Task: estimate the r2SCAN meta-GGA result for LiMgTiSbO6 (R3).
Answer: formation energy per atom -2.52 eV atom⁻¹

Q: What does r2SCAN+rVV10 give for Ra3Ge2Si2Se (No. 62)?
A: The formation energy per atom is -0.90 eV atom⁻¹.

Q: What does r2SCAN meta-GGA give for Pt4CuAl (No. 65)?
A: The formation energy per atom is -0.54 eV atom⁻¹.

Q: What does r2SCAN meta-GGA give for Ni3GaTe2 (P63/mmc)?
A: The formation energy per atom is -0.31 eV atom⁻¹.